At the DD-PBE0 on HSE06 geometries level, a complex of an interstitial H atom and a N-site vacancy in β-Si3N4 (charge -1, spin 1/2, on the N site with 3 Si at a mean 1.74 Å, about C1 symmetry, nucleus: N with 3 Si at 1.71 to 1.77 Å, 3.91 Å from the atom with the most spin) (remark: this charge is never the stable one) shows a ¹⁴N Fermi contact hyperfine constant of 24.5 MHz, a nitrogen-14 anisotropic hyperfine parameter (A∥ − a)/2 of 1.92 MHz, a ¹⁴N nuclear quadrupole coupling constant of -2.50 MHz and a Voronoi atomic spin population ρ of 0.042 electrons.
According to DD-PBE0 on HSE06 geometries, a Sb substitutional on N in wurtzite GaN [No. 186] (charge +2, spin 1, about C1 symmetry, nucleus: N with 4 Ga at 1.91 to 1.98 Å, 3.16 Å from the atom with the most spin) (remark: the ground state is unsure) has a ¹⁴N Fermi contact hyperfine constant of 6.05 MHz, a nitrogen-14 anisotropic hyperfine parameter (A∥ − a)/2 of 2.76 MHz, a ¹⁴N nuclear quadrupole coupling constant of 0.68 MHz and a Voronoi atomic spin population ρ of 0.105 electrons.